We ran PET-MAD-S 1.6 (machine-learned potential) on Ta3W5 in Im-3m and found that its ΔH<sub>f</sub> is -0.1 eV per atom.